orthorhombic HfCa₂OS₃ (space group Immm)
functional: HSE06
E_f: -2.29 eV/atom

cubic BN, under biaxial strain of +0.8% in the (110) plane
functional: PBEsol
calculated bandgap: 4.21 eV
experiment: unstrained BN (cubic (zincblende), F-43m): band gap = 6.0 eV (indirect)

rhombohedral RbKF₂ (rubidium potassium fluoride) (space group R-3m)
functional: PBEsol+D3(BJ)
E_f: -2.98 eV/atom

tetragonal intermetallic BaAu₂Ga₂ (space group I4/mmm)
functional: r2SCAN
a-axis lattice constant: 4.578 angstrom
unit-cell parameter c: 11.07 angstrom
theoretical density: 9.600 g/cm3
mean distance to the closest neighbouring atom: 2.815 angstrom

tetragonal intermetallic CoNiAl₂ (space group P4/mmm)
functional: r2SCAN
electronic density of states near the Fermi level (within about 0.2 eV): 0.526 states/eV per atom
⟨vF⟩: 3.780 10⁵ m/s

monoclinic PbSnGe₇Si (space group Cm)
functional: optPBE-vdW
calculated bandgap: 0.00 eV

tetragonal Al₂GaP₂Sb (space group I-4m2), at 3 gigapascals
functional: r2SCAN
dilatation ΔV/V: -3.614 %

Mg3ZnSeTe3 (space group R3m)
functional: r2SCAN
remark: doubtful: two programs disagree under PBEsol
unit-cell parameter c: 43.43 angstrom

orthorhombic PbZnSnTe₃ (lead zinc tin telluride) (space group Imm2)
functional: HSEsol
mean atomic volume: 29.0 Å³ per atom

tetragonal ZnPdLa₂As₂O₂ (space group P-4m2)
functional: HSEsol+SOC
mean atomic volume: 18.2 Å³ per atom

Sc3HfAl8 (space group P3m1)
functional: r2SCAN
electronic density of states near the Fermi level (within about 0.4 eV): 0.494 states/eV per atom

monoclinic SrGeNb₂O₈ (space group C2/m)
functional: r2SCAN
minimum optical phonon frequency ω_min at the Γ point (imaginary modes negative): 61.18 cm^-1

trigonal Ba₃SrTa₂O₉ (barium strontium tantalum oxide) (space group P-3m1), under biaxial strain of -1.2% in the (10-10) plane
functional: PET-OMat-S (machine-learned potential)
elastic strain energy: 2.464 meV per atom
average in-plane stress (tensile positive): -2.071 GPa

cubic intermetallic Ca₂AuCu (space group Fm-3m)
functional: SCAN
calculated bandgap: 0.00 eV

monoclinic ZrHfSi₄C₆ (space group Cm)
functional: HSE06
mean atomic volume: 12.0 Å³ per atom

trigonal In₃AlAs₂Bi₂ (space group P3m1)
functional: PBEsol
remark: without LO-TO splitting
highest optical phonon frequency at Γ: 312 cm^-1

tetragonal In₂GeTe (space group I-42d)
functional: HSE06
calculated bandgap: 0.38 eV

ThSiSe (space group I4/mmm), +4.5% shear strain between [110] and [001]
functional: HSE06
remark: without LO-TO splitting
highest optical phonon frequency at Γ: 328 cm^-1

RhNi2Zn3 (space group P4/mmm)
functional: HISS
mean atomic volume: 12.2 Å³ per atom

TiMoN (space group Pmn21)
functional: HSE06
calculated bandgap: 0.00 eV

monoclinic Sc₂S₃ (scandium sulfide) (space group C2/c)
functional: LDA
mean atomic volume: 19.8 Å³ per atom

rhombohedral intermetallic La₄Sc (space group R-3m), at 2 gigapascals
functional: r2SCAN
electronic density of states near the Fermi level (within about 0.2 eV): 1.461 states/eV per atom

PSeCl (space group P21/m)
functional: LDA
E_f: -0.40 eV/atom

BaPtZn2Si (space group I4mm)
functional: HSE06
mean atomic volume: 20.9 Å³ per atom